DFT results

formula, case, theory, remark, (+/0) CTL below the CBM [eV], (0/-) CTL below the CBM [eV], (+/0) CTL above the VBM [eV], (0/-) CTL above the VBM [eV]
substitutional N at the O site in amorphous InGaZnO₄ quenched at 3 K/ps, "at an O site originally bonded to Ga at 1.84 Å, In at 2.06 Å, In at 2.12 Å", HISS, "a learned potential made the glass; not checked against measurements, and a related check on crystals missed; a single hole may be bound too weakly; one site in one model", 1.88, 1.23, 1.71, 2.36